Relaxed structures from a DFT study of Si on In's site at the P core of the Lomer edge dislocation in InP (F-43m)

They can include metastable forms and reference structures, such as a clean host or a free molecule. Learned potentials proposed many of the starting structures, and made any amorphous part.

The defect in the dipole's cell (In279P280Si, charge +1), relaxed in r2SCAN:
560
Lattice="20.6708 -20.9767 -2.0937 20.6722 20.9767 2.0832 0 0 16.707" pbc="T T T"
In 20.703 -18.764 -0.006
P 22.855 -17.26 -0.006
P 18.722 -17.211 -0.004
In 21.255 -12.777 -0.007
In 25.392 -12.804 -0.008
In 17.199 -12.652 -0.005
In 13.08 -12.484 -0.017
P 23.339 -11.264 -0.008
P 27.551 -11.347 -0.008
P 19.27 -11.208 -0.008
P 11.022 -11.075 -0.006
P 15.189 -11.146 -0.034
In 8.951 -6.908 0.002
In 13.094 -6.907 -0.002
In 17.183 -6.838 -0.004
In 21.199 -6.742 -0.006
In 25.357 -6.734 -0.007
In 29.581 -6.651 -0.008
In 33.807 -6.651 -0.009
P 11.022 -5.531 -0.001
P 6.931 -5.431 0
P 15.113 -5.431 -0.004
P 19.121 -5.235 -0.006
P 23.236 -5.225 -0.006
P 27.416 -5.17 -0.008
P 35.972 -5.171 -0.009
P 31.694 -5.057 -0.008
In 9.653 -1.224 0
In 12.392 -1.224 -0.001
In 1.572 -0.769 0
In 5.725 -0.846 0
In 16.319 -0.846 -0.004
In 20.473 -0.769 -0.005
In 24.68 -0.737 -0.006
In 28.946 -0.667 -0.007
In 34.443 -0.667 -0.009
In 38.708 -0.737 -0.01
P 31.694 4.57 1.886
In 29.918 2.789 2.026
In 33.467 2.785 2.026
P 20.234 -20.21 2.083
In 23.126 -15.785 2.083
In 19.009 -15.746 2.085
P 21.112 -14.25 2.083
P 25.28 -14.311 2.081
P 17.124 -14.082 2.085
In 19.291 -9.758 2.081
In 23.361 -9.76 2.081
In 27.547 -9.797 2.081
In 11.022 -9.68 2.095
In 15.196 -9.726 2.062
P 8.92 -8.325 2.084
P 13.124 -8.325 2.081
P 17.25 -8.28 2.072
P 25.45 -8.254 2.081
P 21.309 -8.223 2.081
P 29.621 -8.203 2.081
In 11.022 -4.125 2.09
In 7.064 -4.014 2.089
In 14.981 -4.014 2.085
In 18.894 -3.769 2.083
In 23.013 -3.74 2.082
In 27.259 -3.661 2.084
In 36.13 -3.663 2.083
In 31.695 -3.509 2.08
P 9.072 -2.576 2.088
P 12.972 -2.577 2.087
P 5.254 -2.28 2.088
P 16.79 -2.279 2.084
P 20.878 -2.224 2.083
P 25.045 -2.205 2.082
P 38.343 -2.205 2.079
P 29.364 -2.11 2.086
P 34.025 -2.111 2.085
In 8.504 2.008 2.088
In 13.54 2.008 2.085
In 4.21 2.182 2.087
In 17.834 2.182 2.083
In 22.013 2.213 2.082
In 26.101 2.248 2.082
In 37.287 2.248 2.078
P 11.022 3.209 2.086
P 6.457 3.611 2.087
P 15.588 3.611 2.085
P 19.86 3.717 2.084
P 23.993 3.766 2.084
P 27.809 4.079 2.086
P 35.576 4.076 2.084
In 8.943 8.01 2.086
In 13.102 8.01 2.085
In 17.324 8.172 2.083
In 21.462 8.2 2.082
In 25.517 8.326 2.082
In 29.637 8.493 2.067
P 11.023 9.608 2.085
P 15.165 9.629 2.084
P 19.376 9.712 2.083
P 23.445 9.769 2.079
P 27.527 9.83 2.053
In 25.534 14.139 2.083
In 17.361 14.242 2.084
In 21.518 14.235 2.083
P 23.595 15.742 2.083
P 19.481 15.751 2.083
P 30.575 1.439 4.128
P 32.809 1.434 4.128
In 31.694 5.843 4.105
In 27.52 11.25 4.149
In 20.711 -18.766 4.172
P 22.863 -17.26 4.171
P 18.735 -17.211 4.173
In 21.266 -12.773 4.171
In 25.398 -12.803 4.17
In 17.213 -12.645 4.174
In 13.126 -12.453 4.176
P 23.349 -11.26 4.171
P 27.555 -11.345 4.17
P 19.285 -11.202 4.171
P 11.022 -11.099 4.173
P 15.227 -11.109 4.168
In 8.948 -6.918 4.176
In 13.096 -6.918 4.173
In 17.179 -6.85 4.163
In 21.198 -6.743 4.169
In 25.357 -6.734 4.171
In 29.583 -6.649 4.17
In 33.805 -6.649 4.169
P 11.022 -5.542 4.173
P 6.932 -5.437 4.175
P 15.112 -5.437 4.171
P 19.116 -5.242 4.167
P 23.235 -5.226 4.17
P 27.416 -5.17 4.172
P 35.972 -5.171 4.171
P 31.694 -5.053 4.171
In 9.653 -1.225 4.177
In 12.392 -1.226 4.176
In 1.573 -0.77 4.177
In 5.725 -0.847 4.176
In 16.319 -0.847 4.173
In 20.472 -0.77 4.172
In 24.681 -0.735 4.17
In 38.708 -0.735 4.166
In 28.969 -0.616 4.156
In 34.42 -0.617 4.155
P 7.936 0.616 4.176
P 14.108 0.617 4.173
P 3.754 0.736 4.176
P 18.291 0.737 4.172
P 22.482 0.767 4.171
P 26.696 0.836 4.17
P 36.693 0.835 4.167
In 11.022 4.805 4.174
In 6.654 5.104 4.175
In 15.39 5.103 4.173
In 19.589 5.192 4.173
In 23.706 5.231 4.174
In 27.682 5.508 4.18
In 35.705 5.506 4.178
P 8.92 6.445 4.174
P 13.124 6.445 4.174
P 17.435 6.665 4.173
P 21.604 6.726 4.172
P 25.591 6.897 4.172
P 29.584 7.126 4.165
P 33.804 7.126 4.164
In 11.023 11.17 4.174
In 15.17 11.18 4.173
In 19.355 11.216 4.171
In 23.425 11.219 4.168
P 17.267 12.722 4.173
P 25.466 12.697 4.16
P 13.095 12.773 4.174
P 21.407 12.754 4.17
In 19.705 17.237 4.172
In 23.823 17.207 4.172
P 21.839 18.752 4.172
P 29.37 -2.085 6.248
P 34.019 -2.087 6.246
P 31.694 4.49 6.215
P 20.236 -20.212 6.259
In 23.129 -15.785 6.259
In 19.012 -15.743 6.26
P 25.283 -14.311 6.258
P 21.116 -14.249 6.259
P 17.126 -14.081 6.26
In 19.298 -9.755 6.261
In 23.366 -9.757 6.26
In 27.55 -9.795 6.259
In 11.022 -9.691 6.262
In 15.215 -9.701 6.261
P 8.921 -8.328 6.264
P 13.123 -8.328 6.261
P 17.268 -8.263 6.261
P 25.454 -8.251 6.261
P 21.315 -8.219 6.26
P 29.623 -8.2 6.259
In 11.022 -4.132 6.263
In 7.063 -4.019 6.264
In 14.982 -4.019 6.26
In 18.891 -3.778 6.259
In 23.013 -3.74 6.258
In 27.267 -3.647 6.254
In 36.122 -3.648 6.252
In 31.695 -3.495 6.254
P 9.072 -2.582 6.263
P 12.972 -2.583 6.262
P 5.254 -2.282 6.264
P 16.79 -2.282 6.26
P 20.875 -2.229 6.259
P 25.045 -2.203 6.258
P 38.344 -2.204 6.254
In 8.506 2.008 6.264
In 13.539 2.008 6.261
In 4.215 2.18 6.264
In 17.829 2.18 6.26
In 22.005 2.211 6.26
In 26.093 2.251 6.261
In 37.295 2.251 6.258
In 29.915 2.779 6.252
In 33.471 2.775 6.251
P 11.022 3.209 6.262
P 6.46 3.612 6.263
P 15.584 3.611 6.262
P 19.853 3.717 6.26
P 23.98 3.766 6.261
P 27.801 4.074 6.262
P 35.585 4.072 6.26
In 8.945 8.011 6.263
In 13.1 8.011 6.262
In 17.318 8.174 6.261
In 21.45 8.204 6.26
In 25.503 8.333 6.261
In 29.59 8.524 6.261
P 11.023 9.61 6.263
P 15.161 9.631 6.262
P 19.367 9.716 6.261
P 23.43 9.775 6.259
P 27.489 9.868 6.255
In 25.538 14.127 6.251
In 17.361 14.242 6.262
In 21.518 14.234 6.259
P 23.6 15.735 6.256
P 19.482 15.751 6.26
In 20.711 -18.766 8.347
P 22.863 -17.26 8.347
P 18.735 -17.211 8.346
In 21.266 -12.774 8.348
In 25.398 -12.803 8.347
In 17.213 -12.645 8.347
In 13.126 -12.453 8.347
P 23.349 -11.261 8.347
P 27.555 -11.346 8.347
P 19.285 -11.203 8.349
In 13.096 -6.918 8.348
In 21.2 -6.742 8.349
In 25.361 -6.727 8.347
In 29.584 -6.643 8.346
In 33.804 -6.643 8.345
P 15.113 -5.437 8.35
P 23.236 -5.224 8.348
P 27.421 -5.158 8.347
P 35.967 -5.159 8.345
P 31.694 -5.043 8.346
In 9.653 -1.226 8.349
In 12.392 -1.227 8.348
In 16.318 -0.848 8.348
In 20.47 -0.772 8.347
In 24.679 -0.734 8.347
In 38.709 -0.735 8.343
In 28.967 -0.632 8.346
In 34.422 -0.633 8.345
P 14.108 0.616 8.349
P 18.289 0.736 8.348
P 22.479 0.765 8.347
P 26.695 0.832 8.347
P 36.693 0.831 8.343
P 30.575 1.401 8.345
P 32.809 1.398 8.345
In 19.587 5.192 8.349
In 23.703 5.233 8.348
In 27.684 5.513 8.346
In 35.702 5.511 8.344
In 31.694 5.817 8.345
P 17.433 6.665 8.35
P 21.6 6.727 8.348
P 25.589 6.897 8.347
P 29.591 7.125 8.346
P 33.798 7.125 8.345
In 23.418 11.222 8.348
In 27.501 11.275 8.348
P 25.449 12.714 8.348
P 21.401 12.757 8.349
In 19.704 17.237 8.348
In 23.826 17.199 8.348
P 21.842 18.747 8.347
P 11.022 -11.099 8.352
P 15.227 -11.109 8.353
In 8.948 -6.918 8.352
In 17.18 -6.849 8.357
P 11.022 -5.542 8.352
P 6.932 -5.436 8.354
P 19.117 -5.241 8.352
In 1.575 -0.772 8.352
In 5.726 -0.848 8.351
P 7.936 0.616 8.351
P 3.755 0.735 8.352
In 11.022 4.804 8.351
In 6.656 5.103 8.352
In 15.389 5.103 8.35
P 8.921 6.445 8.351
P 13.124 6.445 8.351
In 11.023 11.172 8.352
In 15.167 11.182 8.351
In 19.35 11.219 8.35
P 17.263 12.725 8.352
P 13.094 12.776 8.352
P 20.232 -20.208 10.437
In 23.126 -15.786 10.435
In 19.009 -15.746 10.434
P 21.112 -14.251 10.436
P 25.28 -14.312 10.435
P 17.124 -14.082 10.436
In 19.291 -9.758 10.439
In 23.362 -9.759 10.435
In 27.548 -9.795 10.435
In 11.022 -9.679 10.429
P 8.92 -8.325 10.444
P 13.124 -8.324 10.44
P 17.251 -8.279 10.448
P 25.451 -8.252 10.434
P 21.309 -8.222 10.438
P 29.622 -8.201 10.433
In 11.022 -4.125 10.436
In 7.064 -4.014 10.44
In 14.981 -4.014 10.436
In 18.894 -3.769 10.436
In 23.014 -3.738 10.437
In 27.268 -3.646 10.438
In 36.121 -3.648 10.437
In 31.694 -3.494 10.437
P 9.072 -2.576 10.439
P 12.972 -2.577 10.438
P 5.254 -2.279 10.441
P 16.79 -2.279 10.437
P 20.878 -2.223 10.437
P 25.045 -2.202 10.436
P 38.342 -2.203 10.433
P 29.37 -2.085 10.444
P 34.019 -2.086 10.443
In 8.506 2.007 10.44
In 13.538 2.007 10.437
In 4.216 2.18 10.441
In 17.829 2.18 10.437
In 22.005 2.21 10.435
In 26.093 2.251 10.433
In 37.295 2.251 10.429
In 29.915 2.778 10.439
In 33.471 2.775 10.439
P 11.022 3.209 10.439
P 6.46 3.611 10.44
P 15.584 3.611 10.438
P 19.853 3.716 10.437
P 23.98 3.765 10.434
P 27.801 4.074 10.431
P 35.585 4.072 10.429
In 8.945 8.011 10.44
In 13.1 8.01 10.439
In 17.318 8.173 10.438
In 21.45 8.203 10.437
In 25.503 8.333 10.434
In 29.59 8.524 10.431
P 11.023 9.609 10.439
P 15.161 9.631 10.439
P 19.367 9.715 10.438
P 23.43 9.775 10.437
P 27.489 9.868 10.44
In 25.537 14.128 10.445
In 17.356 14.249 10.439
In 21.517 14.235 10.438
P 23.599 15.736 10.441
P 19.481 15.753 10.438
In 15.197 -9.726 10.459
P 31.694 4.49 10.476
In 20.702 -18.763 12.527
P 22.855 -17.26 12.524
P 18.722 -17.211 12.524
In 21.255 -12.777 12.526
In 25.392 -12.804 12.524
In 17.199 -12.652 12.526
In 13.08 -12.484 12.54
P 23.34 -11.264 12.524
P 27.551 -11.347 12.523
P 19.27 -11.208 12.528
P 11.022 -11.075 12.53
In 8.951 -6.908 12.527
In 13.094 -6.907 12.523
In 17.183 -6.838 12.525
In 21.199 -6.741 12.525
In 25.357 -6.734 12.522
In 29.583 -6.649 12.522
In 33.805 -6.649 12.521
P 11.022 -5.531 12.527
P 6.931 -5.431 12.529
P 15.113 -5.431 12.525
P 19.121 -5.234 12.525
P 23.236 -5.225 12.524
P 27.416 -5.17 12.52
P 35.972 -5.171 12.518
P 31.694 -5.053 12.52
In 9.653 -1.224 12.527
In 12.392 -1.224 12.527
In 1.572 -0.768 12.531
In 5.725 -0.846 12.529
In 16.319 -0.846 12.526
In 20.473 -0.768 12.525
In 24.681 -0.734 12.525
In 38.707 -0.734 12.521
In 28.969 -0.615 12.536
In 34.42 -0.616 12.534
P 7.935 0.618 12.529
P 14.109 0.618 12.526
P 3.753 0.737 12.53
P 18.291 0.737 12.526
P 22.483 0.768 12.525
P 26.696 0.836 12.524
P 36.692 0.836 12.52
In 11.022 4.804 12.528
In 6.654 5.103 12.528
In 15.39 5.103 12.527
In 19.589 5.191 12.525
In 23.706 5.23 12.522
In 27.682 5.508 12.513
In 35.705 5.505 12.511
P 8.92 6.444 12.528
P 13.124 6.444 12.527
P 17.435 6.664 12.526
P 21.604 6.726 12.525
P 25.591 6.896 12.522
P 29.584 7.126 12.527
P 33.804 7.126 12.526
In 11.023 11.171 12.527
In 15.169 11.181 12.527
In 19.355 11.217 12.526
In 23.425 11.22 12.527
In 27.52 11.251 12.546
P 17.266 12.724 12.525
P 25.466 12.697 12.535
P 13.094 12.775 12.526
P 21.407 12.754 12.527
In 19.703 17.238 12.526
In 23.822 17.208 12.525
P 21.838 18.753 12.525
P 15.189 -11.146 12.555
P 30.575 1.438 12.562
P 32.81 1.435 12.562
In 31.694 5.843 12.585
P 20.231 -20.21 14.614
In 23.102 -15.783 14.613
In 18.958 -15.742 14.613
P 21.076 -14.255 14.613
P 25.265 -14.314 14.612
P 17.048 -14.086 14.614
In 19.293 -9.756 14.614
In 23.362 -9.76 14.612
In 27.547 -9.797 14.611
In 11.022 -9.664 14.616
In 15.209 -9.696 14.614
P 8.919 -8.312 14.618
P 13.125 -8.312 14.614
P 17.263 -8.264 14.614
P 25.45 -8.254 14.611
P 21.31 -8.222 14.613
P 29.621 -8.203 14.61
In 11.022 -4.123 14.617
In 7.064 -4.013 14.618
In 14.98 -4.013 14.614
In 18.894 -3.769 14.613
In 23.013 -3.739 14.613
In 27.259 -3.661 14.608
In 36.13 -3.662 14.606
In 31.694 -3.509 14.611
P 9.072 -2.574 14.617
P 12.973 -2.575 14.616
P 5.254 -2.279 14.618
P 16.79 -2.278 14.614
P 20.878 -2.224 14.613
P 25.045 -2.205 14.612
P 38.343 -2.205 14.609
P 29.364 -2.11 14.606
P 34.025 -2.111 14.605
In 8.504 2.008 14.618
In 13.54 2.008 14.615
In 4.21 2.182 14.619
In 17.834 2.182 14.615
In 22.013 2.213 14.615
In 26.101 2.248 14.613
In 37.287 2.248 14.609
P 11.022 3.209 14.616
P 6.457 3.611 14.617
P 15.588 3.611 14.615
P 19.86 3.717 14.614
P 23.994 3.766 14.612
P 27.809 4.079 14.607
P 35.576 4.076 14.605
In 8.943 8.01 14.616
In 13.102 8.01 14.616
In 17.324 8.172 14.615
In 21.461 8.2 14.615
In 25.516 8.326 14.613
In 29.636 8.493 14.625
P 11.023 9.608 14.615
P 15.165 9.629 14.615
P 19.376 9.712 14.615
P 23.445 9.77 14.615
P 27.527 9.831 14.642
In 25.534 14.139 14.613
In 17.36 14.242 14.613
In 21.517 14.235 14.614
P 23.595 15.742 14.614
P 19.481 15.752 14.614
In 29.918 2.789 14.665
In 33.468 2.786 14.665
P 31.694 4.57 14.804
P 7.935 0.617 16.707
P 14.109 0.617 16.704
P 3.752 0.736 16.707
P 18.292 0.736 16.703
P 22.484 0.766 16.702
P 26.7 0.829 16.701
P 36.688 0.829 16.697
P 32.807 1.349 16.699
P 30.576 1.353 16.699
In 11.022 4.805 16.704
In 6.646 5.104 16.705
In 15.399 5.104 16.704
In 19.613 5.193 16.702
In 23.758 5.235 16.701
In 27.761 5.495 16.7
In 35.626 5.493 16.698
Si 31.694 5.776 16.699
P 8.916 6.444 16.705
P 13.129 6.444 16.704
P 17.45 6.663 16.703
P 21.64 6.722 16.702
P 25.667 6.893 16.701
P 29.815 7.001 16.699
P 33.574 7.001 16.698
In 11.023 11.17 16.704
In 15.169 11.179 16.703
In 19.355 11.216 16.702
In 23.423 11.221 16.701
In 27.508 11.281 16.701
P 17.266 12.722 16.702
P 25.453 12.713 16.701
P 13.095 12.773 16.703
P 21.406 12.755 16.702
In 19.704 17.237 16.702
In 23.823 17.208 16.702
P 21.838 18.753 16.702
